Task: estimate the GGA-PBEsol result for Ca3FeO4 (Pm-3m).
Answer: B0 129 GPa

Task: estimate the HSE06+D3 result for a free-standing 2D crystal of ScBr₃ (scandium(III) bromide) (R-3, no. 148) (3 layers) (remark: doubtful: the cell may not be fully relaxed).
Answer: cleaving energy 0.15 J m-2

Q: What does r²SCAN give for a neutral Mo interstitial in Sr4MoAlO8 (Cmmm) (28-atom cell)?
A: The greatest distance moved by any host atom is 0.650 Å.

Q: What does HSE give for a vanadium substitutional on arsenic (site 3 of 4) in AsS₂ (P2₁, no. 4) (1 in 8)?
A: The calculated max. energy gap near EF is 1.557 eV, the calculated E_LUMO − E_HOMO is 1.557 eV, the total magnetic moment per cell is 2 μ_B and the largest local spin magnetic moment μ_spin is 1.810 μ_B.

Task: estimate the r2SCAN+rVV10 result for a Zr_Ta center (10-fold site) in RuTa₂Si₂ (C2/m, no. 12) (1 in 12).
Answer: DOS within ~0.4 eV of EF 0.442 states/eV per atom

Q: What does r2SCAN+rVV10+SOC give for a Pb_Ge center (site 1 of 5) in GaTi₄Ge₇ (C2, no. 5) (1 in 28) (remark: doubtful: it includes the strain energy of another functional's geometry)?
A: The substitution energy is 1.50 eV.

Q: What does r²SCAN give for a neutral Cu interstitial in Cu2O3 (Cmmm) (30-atom cell, Cu-rich)?
A: The defect formation enthalpy ΔHf is 0.24 eV.

Q: What does HSE give for VBa₂S₄ (I4/mmm, no. 139) (remark: doubtful: it includes the strain energy of another functional's geometry)?
A: The formation energy from the elements is -1.73 eV atom⁻¹.